Simulation summary

Within a mean-field microkinetic model on optB88-vdW//rev-vdW-DF2 (worse than guessing on published processes), a thermal MoF6–SiH2I2 ALD cycle for MoSi2 on the Mo/Si-terminated (110) face of tetragonal MoSi2 (doses: 10 Pa for 2 s then 100 Pa for 10 s, with 5 s purges) (remark: this model missed its lab check; some by-products' volatility is assumed; saturation is unsure, as dense layers rebuild the surface; self-limited growth; the amount may depend on the film's assumed reach) is found to have a net number of Mo atoms deposited per unit area per cycle at 100 °C of 2.7 atoms/nm², a net number of Si atoms deposited per unit area per cycle at 100 °C of 5.5 atoms/nm², a net number of Mo atoms deposited per unit area per cycle at 200 °C of 1.9 atoms/nm², a net number of Si atoms deposited per unit area per cycle at 200 °C of 3.7 atoms/nm², a net number of Mo atoms deposited per unit area per cycle at 300 °C of 3.0 atoms/nm² and a net number of Si atoms deposited per unit area per cycle at 300 °C of 6.0 atoms/nm².
Within a mean-field microkinetic model on r2SCAN+rVV10//rev-vdW-DF2 (worse than guessing on published processes), a thermal MoBr4–NH3 ALD cycle for Mo2N on the Mo/N-terminated (001) face of β-Mo2N (doses: 10 Pa for 2 s then 100 Pa for 10 s, with 5 s purges) (remark: this model missed its lab check; the model lacks some of a nitride's states, so a lack of growth may be false; growth from the precursor alone may be false; saturation is unsure, as dense layers rebuild the surface; no growth of Mo2N; that may be false, as this functional puts deposition too far uphill; the outcome rests on a by-product's vapour pressure, which is very unsure) is found to have a net number of Mo atoms deposited per unit area per cycle at 400 °C of 0.013 atoms/nm² and a net number of N atoms deposited per unit area per cycle at 400 °C of 0.013 atoms/nm².